r²SCAN-D4/SMD//B3LYP-D4 with no outer waters run on the aqueous equilibrium [In(H2O)6]³⁺ + H2P2O7²⁻ ⇌ [In(H2P2O7)(H2O)5]⁺ + H2O, ligand, in any protonation state: pyrophosphate (remark: the same calculation in ωB97M-V/SMD missed its lab check; the method's mean absolute error on like measurements is 8.8 log units) finished: log10 of the binding constant at 25 °C = 18.7
ωB97M-V/SMD//B3LYP-D4 with 12 explicit outer waters run on the aqueous equilibrium [VF3(H2O)3] + F⁻ ⇌ [VF4(H2O)2]⁻ + H2O (remark: this method missed its lab check; the method's mean absolute error on like measurements is 1.8 log units) finished: log10 of the binding constant at 25 °C = 2.0, standard Gibbs energy of reaction at 25 °C = -11.3 kJ/mol
r²SCAN-D4/SMD//B3LYP-D4 with 12 explicit outer waters run on reaction [ZrF5(H2O)]⁻ + F⁻ ⇌ [ZrF6]²⁻ + H2O in aqueous solution (remark: the same calculation in ωB97M-V/SMD missed its lab check; the method's mean absolute error on like measurements is 1.9 log units) finished: log10 of the binding constant at 25 °C = 3.5
DLPNO-CCSD(T)/CBS//B3LYP-D4 plus ωB97M-V/SMD solvation with no outer waters run on reaction [ZnCl3(H2O)]⁻ + Cl⁻ ⇌ [ZnCl4]²⁻ + H2O in aqueous solution (remark: the same calculation in ωB97M-V/SMD missed its lab check; the method's mean absolute error on like measurements is 9.5 log units) finished: log10 of the binding constant at 25 °C = 5.4
PBE0-D3(BJ)/SMD//B3LYP-D4 with 12 explicit outer waters run on aqueous equilibrium [Sc(H2O)7]³⁺ + C2H4O7P2⁴⁻ ⇌ [Sc(C2H5O7P2)(OH)(H2O)3]⁻ + 3 H2O, ligand, in any protonation state: 1-hydroxyethane-1,1-diphosphonate (remark: the same calculation in ωB97M-V/SMD missed its lab check; the method's mean absolute error on like measurements is 2.2 log units) finished: log10 of the binding constant at 25 °C = 26.4
ωB97M-V/SMD//B3LYP-D4 with no outer waters run on reaction of [In(H2O)6]³⁺ with C2H3O2⁻ in water to give [In(C2H3O2)(H2O)5]²⁺ and H2O, ligand, in any protonation state: acetate (remark: this method missed its lab check; the method's mean absolute error on like measurements is 8.1 log units) finished: log10 of the binding constant at 25 °C = 12.7, standard Gibbs energy of reaction at 25 °C = -72.7 kJ/mol
ωB97M-V/C-PCM//B3LYP-D4 with no outer waters run on reaction [Ga(H2O)6]³⁺ + C2H8N2 ⇌ [Ga(C2H8N2)(H2O)4]³⁺ + 2 H2O in aqueous solution, ligand, in any protonation state: ethylenediamine (remark: the same calculation in ωB97M-V/SMD missed its lab check) finished: log10 of the binding constant at 25 °C = 22.6
PBE0-D3(BJ)/SMD//B3LYP-D4 with no outer waters run on substitution equilibrium [Mo(H2O)6]³⁺ + F⁻ ⇄ [MoF(H2O)5]²⁺ + H2O in aqueous medium (remark: the same calculation in ωB97M-V/SMD missed its lab check; the method's mean absolute error on like measurements is 8.8 log units) finished: log10 of the binding constant at 25 °C = 22.1
DLPNO-CCSD(T)/CBS//B3LYP-D4 plus ωB97M-V/SMD solvation with no outer waters run on the aqueous equilibrium [Ga(H2O)6]³⁺ + CH5N ⇌ [Ga(CH5N)(H2O)5]³⁺ + H2O, ligand, in any protonation state: methylamine (remark: the same calculation in ωB97M-V/SMD missed its lab check; the method's mean absolute error on like measurements is 9.5 log units) finished: log10 of the binding constant at 25 °C = 7.6
ωB97M-V/C-PCM//B3LYP-D4 with no outer waters run on ligand substitution [Ce(HO2)(H2O)7]³⁺ + HO2⁻ → [Ce(HO2)2(H2O)5]²⁺ + 2 H2O in water, ligand, in any protonation state: peroxide (remark: the same calculation in ωB97M-V/SMD missed its lab check) finished: log10 of the binding constant at 25 °C = 31.2
DLPNO-CCSD(T)/CBS//B3LYP-D4 plus ωB97M-V/SMD solvation with no outer waters run on substitution equilibrium [In(H2O)6]³⁺ + Br⁻ ⇄ [InBr(H2O)5]²⁺ + H2O in aqueous medium (remark: the same calculation in ωB97M-V/SMD missed its lab check; the method's mean absolute error on like measurements is 9.5 log units) finished: log10 of the binding constant at 25 °C = 13.2
DLPNO-CCSD(T)/CBS//B3LYP-D4 plus ωB97M-V/SMD solvation with no outer waters run on ligand substitution [Ga(H2O)6]³⁺ + C5H7O2⁻ → [Ga(C5H7O2)(H2O)4]²⁺ + 2 H2O in water, ligand, in any protonation state: acetylacetonate (remark: the same calculation in ωB97M-V/SMD missed its lab check; the method's mean absolute error on like measurements is 9.5 log units) finished: log10 of the binding constant at 25 °C = 25.4
PBE0-D3(BJ)/SMD//B3LYP-D4 with 12 explicit outer waters run on ligand substitution [Ni(H2O)6]²⁺ + H2NSO3⁻ ⇄ [Ni(H2NSO3)(H2O)5]⁺ + H2O in aqueous medium, ligand, in any protonation state: sulfamate (remark: the same calculation in ωB97M-V/SMD missed its lab check; the method's mean absolute error on like measurements is 2.2 log units) finished: log10 of the binding constant at 25 °C = 3.7
r²SCAN-D4/SMD//B3LYP-D4 with no outer waters run on reaction [HfCl3(H2O)5]⁺ + Cl⁻ ⇌ [HfCl4(H2O)2] + 3 H2O in aqueous solution (remark: the same calculation in ωB97M-V/SMD missed its lab check; the method's mean absolute error on like measurements is 8.8 log units) finished: log10 of the binding constant at 25 °C = 12.7
PBE0-D3(BJ)/SMD//B3LYP-D4 with 12 explicit outer waters run on ligand substitution [Fe(H2O)6]²⁺ + CN⁻ ⇄ [Fe(CN)(H2O)5]⁺ + H2O in aqueous medium, ligand, in any protonation state: cyanide (remark: the same calculation in ωB97M-V/SMD missed its lab check; the method's mean absolute error on like measurements is 2.2 log units) finished: log10 of the binding constant at 25 °C = 5.9
ωB97M-V/C-PCM//B3LYP-D4 with no outer waters run on reaction of [Ce(H2O)8]³⁺ with C5H7O2⁻ in water to give [Ce(C5H7O2)(H2O)7]²⁺ and H2O, ligand, in any protonation state: acetylacetonate (remark: the same calculation in ωB97M-V/SMD missed its lab check) finished: log10 of the binding constant at 25 °C = 25.5
ωB97M-V/SMD//B3LYP-D4 with 12 explicit outer waters run on ligand substitution [Co(H2O)6]²⁺ + NO3⁻ ⇄ [Co(NO3)(H2O)5]⁺ + H2O in aqueous medium, ligand, in any protonation state: nitrate (remark: this method missed its lab check; the method's mean absolute error on like measurements is 1.8 log units) finished: log10 of the binding constant at 25 °C = 0.6, standard Gibbs energy of reaction at 25 °C = -3.5 kJ/mol
PBE0-D3(BJ)/SMD//B3LYP-D4 with no outer waters run on the aqueous equilibrium [Mo(H2O)6]³⁺ + NO3⁻ ⇌ [Mo(NO3)(H2O)5]²⁺ + H2O, ligand, in any protonation state: nitrate (remark: the same calculation in ωB97M-V/SMD missed its lab check; the method's mean absolute error on like measurements is 8.8 log units) finished: log10 of the binding constant at 25 °C = 4.3
r²SCAN-D4/SMD//B3LYP-D4 with no outer waters run on aqueous complexation of [La(H2O)9]³⁺ with the dianion SO4²⁻ yielding [La(SO4)(H2O)7]⁺ plus 2 H2O, ligand, in any protonation state: sulfate (remark: the same calculation in ωB97M-V/SMD missed its lab check; the method's mean absolute error on like measurements is 8.8 log units) finished: log10 of the binding constant at 25 °C = 11.3
LC-ωPBE-D3(BJ)/SMD//B3LYP-D4 with no outer waters run on [Au(H2O)4]³⁺(aq) + C6H5N3(aq) ⇌ [Au(C6H5N3)(H2O)3]³⁺(aq) + H2O, ligand, in any protonation state: benzotriazole (remark: the same calculation in ωB97M-V/SMD missed its lab check; the method's mean absolute error on like measurements is 8.8 log units) finished: log10 of the binding constant at 25 °C = 14.1
PBE0-D3(BJ)/SMD//B3LYP-D4 with no outer waters run on aqueous complex-formation reaction Ag(H2O)5⁺ + C5H7O2⁻ = Ag(C5H7O2)(H2O)⁰ + 4 H2O, ligand, in any protonation state: acetylacetonate (remark: the same calculation in ωB97M-V/SMD missed its lab check; the method's mean absolute error on like measurements is 8.8 log units; a structure keeps a stray imaginary mode) finished: log10 of the binding constant at 25 °C = 11.1
PBE0-D3(BJ)/SMD//B3LYP-D4 with no outer waters run on ligand substitution [Cd(H2O)7]²⁺ + C2H3O2⁻ ⇄ [Cd(C2H3O2)(H2O)6]⁺ + H2O in aqueous medium, ligand, in any protonation state: acetate (remark: the same calculation in ωB97M-V/SMD missed its lab check; the method's mean absolute error on like measurements is 8.8 log units) finished: log10 of the binding constant at 25 °C = 5.2
ωB97M-V/C-PCM//B3LYP-D4 with no outer waters run on reaction of [Au(H2O)2]⁺ with C2H8N2 in water to give [Au(C2H9N2)(OH)]⁺ and H2O, ligand, in any protonation state: ethylenediamine (remark: the same calculation in ωB97M-V/SMD missed its lab check) finished: log10 of the binding constant at 25 °C = 17.6
r²SCAN-D4/SMD//B3LYP-D4 with no outer waters run on reaction of [In(H2O)6]³⁺ with C4H4NO2⁻ in water to give [In(C4H4NO2)(H2O)5]²⁺ and H2O, ligand, in any protonation state: succinimidate (remark: the same calculation in ωB97M-V/SMD missed its lab check; the method's mean absolute error on like measurements is 8.8 log units) finished: log10 of the binding constant at 25 °C = 16.5
ωB97M-V/SMD//B3LYP-D4 with 12 explicit outer waters run on the aqueous equilibrium [Mn(HO2)2(H2O)4]⁺ + HO2⁻ ⇌ [Mn(HO2)2(H2O2)(OH)(H2O)2] + H2O, ligand, in any protonation state: peroxide (remark: this method missed its lab check; the method's mean absolute error on like measurements is 1.8 log units) finished: log10 of the binding constant at 25 °C = 5.3, standard Gibbs energy of reaction at 25 °C = -30.3 kJ/mol
r²SCAN-D4/SMD//B3LYP-D4 with no outer waters run on reaction of [Ru(H2O)6]³⁺ with C6H5O⁻ in water to give [Ru(C6H5O)(H2O)5]²⁺ and H2O, ligand, in any protonation state: phenolate (remark: the same calculation in ωB97M-V/SMD missed its lab check; the method's mean absolute error on like measurements is 8.8 log units) finished: log10 of the binding constant at 25 °C = 23.0
ωB97M-V/SMD//B3LYP-D4 with no outer waters run on [AlF5(H2O)]²⁻(aq) + F⁻(aq) ⇌ [AlF6]³⁻(aq) + H2O (remark: this method missed its lab check; the method's mean absolute error on like measurements is 8.1 log units) finished: log10 of the binding constant at 25 °C = 5.4, standard Gibbs energy of reaction at 25 °C = -30.9 kJ/mol
ωB97M-V/SMD//B3LYP-D4 with no outer waters run on reaction [CrF4(H2O)2]⁻ + F⁻ ⇌ [CrF5(H2O)]²⁻ + H2O in aqueous solution (remark: this method missed its lab check; the method's mean absolute error on like measurements is 8.1 log units) finished: log10 of the binding constant at 25 °C = 9.9, standard Gibbs energy of reaction at 25 °C = -56.5 kJ/mol
ωB97M-V/C-PCM//B3LYP-D4 with no outer waters run on reaction [ZrCl3(H2O)4]⁺ + Cl⁻ ⇌ [ZrCl4(H2O)2] + 2 H2O in aqueous solution (remark: the same calculation in ωB97M-V/SMD missed its lab check) finished: log10 of the binding constant at 25 °C = 6.8
ωB97M-V/C-PCM//B3LYP-D4 with no outer waters run on [Fe(H2O)6]³⁺(aq) + NH3(aq) ⇌ [Fe(NH3)(H2O)5]³⁺(aq) + H2O (remark: the same calculation in ωB97M-V/SMD missed its lab check) finished: log10 of the binding constant at 25 °C = 8.6
ωB97M-V/C-PCM//B3LYP-D4 with no outer waters run on ligand substitution [Fe(H2O)6]³⁺ + C6H5O3⁻ → [Fe(C6H5O3)(H2O)4]²⁺ + 2 H2O in water, ligand, in any protonation state: maltolate (remark: the same calculation in ωB97M-V/SMD missed its lab check) finished: log10 of the binding constant at 25 °C = 40.4
PBE0-D3(BJ)/SMD//B3LYP-D4 with 12 explicit outer waters run on the aqueous equilibrium [Cd(H2O)7]²⁺ + C2H2N3⁻ ⇌ [Cd(C2H2N3)(H2O)5]⁺ + 2 H2O, ligand, in any protonation state: 1,2,4-triazole (remark: the same calculation in ωB97M-V/SMD missed its lab check; the method's mean absolute error on like measurements is 2.2 log units) finished: log10 of the binding constant at 25 °C = 7.7